DFT results

BiInSe3, sheet, +1.6% biaxial strain in its plane by PBE+D4 (remark: doubtful) => ionization potential 6.17 eV
cadmium bromide, nanosheet, under an in-plane biaxial strain of -0.75% by PBEsol => ionization potential 7.13 eV
tungsten diselenide, nanosheet by PBEsol => ionization potential 5.16 eV
tin monoxide, nanosheet by LDA+U => ionization potential 5.59 eV
GeBiSbTe4, nanosheet by r2SCAN (remark: doubtful) => ionization potential 5.28 eV
antimony selenide, nanosheet by LDA => ionization potential 5.54 eV
ScSb3Se2Te4, nanosheet, uniaxially strained in-plane by +2.4%, normal to a shortest lattice vector by HSE06 (remark: doubtful) => ionization potential 5.23 eV
Sb2SSeTe, nanosheet, under an in-plane biaxial strain of +1.5% by PBE (remark: doubtful) => ionization potential 5.12 eV